DFT results

DFT-PBEsol predicts that Ir2ZnGa2 (space group No. 139) has a density of states within about 0.2 eV of the Fermi level of 0.504 states/eV per atom. DFT (LDA) predicts that Mg3CuO4 (space group No. 221) has a density of states within about 0.2 eV of the Fermi level of 0.164 states/eV per atom, a shear modulus (Hill average) of 123.7 GPa, a Young's modulus (Hill average) of 302.2 GPa, an elastic constant C11 of 341.3 GPa, an elastic constant C12 of 100.8 GPa and an elastic constant C44 of 126.1 GPa. DFT-PBEsol gives Zr2InC MAX phase (space group P63/mmc) (-1% uniaxial strain along [0001]) a density of states within about 0.2 eV of the Fermi level of 0.290 states/eV per atom, an energy relative to the unstrained cell of 1.230 meV/atom and a uniaxial stress, positive in tension of -2.118 GPa. PBE+D3(BJ) gives Sn2S2SeTe (space group No. 156) a density of states within about 0.2 eV of the Fermi level of 0.240 states/eV per atom. DFT-PBE predicts that α-Ta has a density of states within about 0.2 eV of the Fermi level of 1.356 states/eV per atom and a mean Fermi velocity of 5.852 10⁵ m/s. DFT-PBE predicts that NiHgSi4 (space group No. 123) (at 6 GPa) has a density of states within about 0.2 eV of the Fermi level of 0.416 states/eV per atom. DFT (LDA) predicts that a sheet of ZrSnSe4 has a density of states within about 0.2 eV of the Fermi level of 0.202 states/eV per atom. DFT-PBE gives CoNi3Al4 (space group No. 166) (+3% biaxial strain in the (0001) plane, other dimensions held) a density of states within about 0.2 eV of the Fermi level of 0.531 states/eV per atom, an energy relative to the unstrained cell of 25.75 meV/atom and a mean in-plane stress, positive in tension of 10.63 GPa. DFT-PBEsol gives Nb2AlC MAX phase (space group No. 194) (+1% biaxial strain in the (11-20) plane) a density of states within about 0.2 eV of the Fermi level of 0.405 states/eV per atom, an energy relative to the unstrained cell of 3.122 meV/atom and a mean in-plane stress, positive in tension of 3.551 GPa. PW91 predicts that Ir2GeSi (space group No. 31) has a density of states within about 0.2 eV of the Fermi level of 0.514 states/eV per atom. DFT-PBE predicts that InBaH3 (space group Pm-3m) has a density of states within about 0.2 eV of the Fermi level of 0.391 states/eV per atom. DFT-PBE predicts that IrAl3Cu2 (space group No. 99) (at 1.5 GPa) has a density of states within about 0.2 eV of the Fermi level of 0.385 states/eV per atom. WC predicts that Cr2HfAlN4 (space group No. 10) has a density of states within about 0.2 eV of the Fermi level of 0.180 states/eV per atom, a spin polarisation near the Fermi level of -68.49 % and a largest spin moment on one atom of 2.143 μB. DFT (LDA) predicts that ThPt2Ge2 (space group No. 129) (+2% biaxial strain in the (001) plane) has a density of states within about 0.2 eV of the Fermi level of 0.438 states/eV per atom. DFT-PBEsol gives B20-type MnGe (-0.75% biaxial strain in the (001) plane) (remark: doubtful) a density of states within about 0.2 eV of the Fermi level of 0.714 states/eV per atom. DFT-PBE gives Co3NiFe4 (space group No. 229) (-1.5% uniaxial strain along [001]) a density of states within about 0.2 eV of the Fermi level of 1.041 states/eV per atom, a spin polarisation near the Fermi level of -70.83 %, a largest spin moment on one atom of 2.774 μB, an energy relative to the unstrained cell of 0.355 meV/atom and a uniaxial stress, positive in tension of -0.851 GPa. MS2 predicts that Na4MgAu (space group I422) has a density of states within about 0.2 eV of the Fermi level of 0.396 states/eV per atom. r²SCAN+rVV10 gives Ti2SSe3 (space group P3m1) (remark: doubtful) a density of states within about 0.2 eV of the Fermi level of 0.181 states/eV per atom. DFT-PBEsol gives ZrW3Si2Ge2 (space group No. 25) (on the lattice of ZrTi3Si2Ge2) a density of states within about 0.2 eV of the Fermi level of 0.709 states/eV per atom. DFT-PBE gives CrMoN2 (space group P-3m1) a density of states within about 0.2 eV of the Fermi level of 0.650 states/eV per atom and a mean Fermi velocity of 4.529 10⁵ m/s. DFT-PBE predicts that a sheet of HfVS4 has a density of states within about 0.2 eV of the Fermi level of 0.439 states/eV per atom, a spin polarisation near the Fermi level of 85.99 % and a largest spin moment on one atom of 0.968 μB. optB88-vdW gives Si3C2Ge (space group Imm2) a density of states within about 0.2 eV of the Fermi level of 0.134 states/eV per atom. DFT (LDA) predicts that VMo3P4 (space group No. 25) (+1% uniaxial strain along [001]) has a density of states within about 0.2 eV of the Fermi level of 0.563 states/eV per atom. WC gives LiAg2Al (space group P4/mmm) a density of states within about 0.2 eV of the Fermi level of 0.254 states/eV per atom and a mean Fermi velocity of 12.14 10⁵ m/s. DFT-PBEsol gives a sheet of TaWS2Se2 (+0.8% uniaxial strain in its plane, at right angles to a shortest lattice vector) a density of states within about 0.2 eV of the Fermi level of 0.474 states/eV per atom, an energy relative to the unstrained cell of 0.524 meV/atom and a uniaxial stress, positive in tension of 0.888 N/m. DFT-PBE predicts that FeCoNi2 (space group No. 51) (+1.6% biaxial strain in the (001) plane, other dimensions held) has a density of states within about 0.2 eV of the Fermi level of 0.721 states/eV per atom, a spin polarisation near the Fermi level of -55.08 % and a largest spin moment on one atom of 2.768 μB. DFT-r2SCAN predicts that LaReZn2 (space group P4/mmm) (remark: doubtful) has a density of states within about 0.2 eV of the Fermi level of 0.510 states/eV per atom. DFT-PBE gives SrPtZn (space group No. 46) (-0.8% biaxial strain in the (001) plane) a density of states within about 0.2 eV of the Fermi level of 0.438 states/eV per atom, an energy relative to the unstrained cell of 1.242 meV/atom and a mean in-plane stress, positive in tension of -0.902 GPa. DFT-PBE gives FeCo3PtNi3 (space group No. 115) a density of states within about 0.2 eV of the Fermi level of 1.022 states/eV per atom, a spin polarisation near the Fermi level of -67.24 % and a largest spin moment on one atom of 2.759 μB. DFT-PBE predicts that AlTaCSi (space group No. 160) has a density of states within about 0.2 eV of the Fermi level of 0.269 states/eV per atom and a mean Fermi velocity of 6.362 10⁵ m/s. SCAN gives Ge5Sn (space group I-4m2) (remark: doubtful) a density of states within about 0.2 eV of the Fermi level of 0.028 states/eV per atom. DFT-r2SCAN gives CoNiSi2 (space group No. 31) (+2% biaxial strain in the (001) plane, other dimensions held) a density of states within about 0.2 eV of the Fermi level of 0.325 states/eV per atom.